Simulation summary

| compound | space group | system | functional | remark | result |
|---|---|---|---|---|---|
| AgMg2AlTe4 | I-42m | at 1.5 GPa | DD-RSH-CAM | - | calculated band gap 3.20 eV |
| Ba2OPo | P4/nmm | - | DFT-PBEsol | without LO-TO splitting | highest zone-center phonon 366 cm-1 |